| formula | case | functional | remark | result |
|---|---|---|---|---|
| bare β-Si<sub>3</sub>N<sub>4</sub> (10-10) surface | O atom (in C2H3O2; bonded to C, and to Si of the surface; one of 2 alike) of reacted acetic acid (split into C2H3O2 (on Si) and H (on N)), coverage 0.76 per nm² | HSE06 ΔSCF on r²SCAN+rVV10 geometries | its lab check passed, but had no case like this; other products may be lower; less sure, as electrons probably drifted into a level that the hole pulls down | O 1s core-level binding energy (CLBE, from the surface's pre-adsorption vacuum level, aligned to one measured peak) 540.41 eV |
| amorphous Ta2O5 with 4.7 OH per nm² | surface O atom (bonded to H and Ta, and to Ti of the adsorbate; donating an H bond to O; 1.2 Å below the adsorbate-free surface's top heavy atom) beside the adsorbed product of the step O-H* + TiCl4 → O-TiCl3* + HCl, coverage 0.79 per nm² | PBEsol ΔSCF on r²SCAN+rVV10 geometries | its lab check passed, but had no case like this; one small patch, and a learned potential made the glass; the surface is metastable, as it has a lower form; the product may have lower forms | O 1s core-level binding energy (CLBE, from the surface's pre-adsorption vacuum level, aligned to one measured peak) 536.10 eV; O 1s chemical shift referenced to the substrate's own O 1s line 0.76 eV |
| hydroxyl-covered wurtzite-type ZnO(0001) bearing 5.6 bridge-bonded OH groups per square nanometer | surface O atom (bonded to Zn, and to Si of the adsorbate; accepting an H bond from O; 0.6 Å above the adsorbate-free surface's top heavy atom) beside reacted SiH4 (split into SiH3 (on O) and H (on Zn)), coverage 0.92 per nm² | PBEsol ΔSCF on r²SCAN+rVV10 geometries | its lab check passed, but had no case like this; the slab has an unscreened polarization field; the slab's own field lowers the top's lines by roughly 0.2 eV against the substrate's; other products may be lower | O 1s core-level binding energy (CLBE, from the surface's pre-adsorption vacuum level, aligned to one measured peak) 533.69 eV; O 1s chemical shift referenced to the substrate's own O 1s line 0.16 eV |
| bare a-Al<sub>2</sub>O<sub>3</sub> | surface O atom (bonded to 2 Al, and to W of the adsorbate; 0.1 Å above the adsorbate-free surface's top heavy atom) beside intact adsorbed WF6, coverage 0.90 per nm² | r²SCAN ΔSCF on r²SCAN+rVV10 geometries | its lab check passed, but had no case like this; one small patch, and a learned potential made the glass; partly dissociated, with a bond stretched by over 18%; at best metastable, as a reacted form is lower | O 1s core-level binding energy (CLBE, from the surface's pre-adsorption vacuum level, aligned to one measured peak) 538.00 eV; O 1s chemical shift referenced to the substrate's own O 1s line 1.12 eV; O 1s initial-state shift vs. the substrate line 1.37 eV; screening component of the substrate-referenced oxygen 1s binding-energy shift -0.25 eV |
| hydroxylated (-111) surface of monoclinic HfO<sub>2</sub> with 2.3 terminal and 2.3 bridging OH groups per nm² | O atom (in C6H14O3V; bonded to C and V, and to Hf of the surface; one of 2 alike) of the adsorbed product of the step O-H* + VO(OiPr)3 → O-VO(OiPr)2* + iPrOH, coverage 0.76 per nm² | HSE06 ΔSCF on r²SCAN+rVV10 geometries | its lab check passed, but had no case like this; the product may have lower forms | O 1s core-level binding energy (CLBE, from the surface's pre-adsorption vacuum level, aligned to one measured peak) 536.71 eV; O 1s chemical shift referenced to the substrate's own O 1s line 1.52 eV |
| low-cristobalite SiO<sub>2</sub>(101) covered with OCH<sub>3</sub> at an areal density of 4.9 nm⁻² | surface O atom (bonded to Si, and to Si of the adsorbate; 0.8 Å below the adsorbate-free surface's top heavy atom) beside reacted SiCl4 (split into Cl3Si (on O) and CH3Cl (with CH3 from the slab, with no bond to the surface)), coverage 0.61 per nm² | r²SCAN ΔSCF on r²SCAN+rVV10 geometries | its lab check passed, but had no case like this; other products may be lower | O 1s core-level binding energy (CLBE, from the surface's pre-adsorption vacuum level, aligned to one measured peak) 537.43 eV; O 1s chemical shift referenced to the substrate's own O 1s line 0.58 eV; O 1s initial-state shift vs. the substrate line 0.57 eV; screening component of the substrate-referenced oxygen 1s binding-energy shift 0.01 eV |
| Si(111), with one OH on each top Si atom | surface O atom (bonded to H and Si, and to Zr of the adsorbate; donating an H bond to Cl; level with the adsorbate-free surface's top heavy atom) beside reacted ZrCl4 (split into Cl3Zr (on O) and Cl (with no bond to the surface)), coverage 0.87 per nm² | PBEsol ΔSCF on r²SCAN+rVV10 geometries | its lab check passed, but had no case like this; an idealized termination; other products may be lower | O 1s core-level binding energy (CLBE, from the surface's pre-adsorption vacuum level, aligned to one measured peak) 536.38 eV |
| 0.25 ML O(fcc)/Ir(111)-(2×2) | O atom (bonded to S) of intact adsorbed SOCl2, coverage 0.98 per nm² | r²SCAN ΔSCF on r²SCAN+rVV10 geometries | at best metastable, as a reacted form is lower | O 1s BE (vs. E<sub>F</sub>, one-point calibration to experiment) 530.78 eV |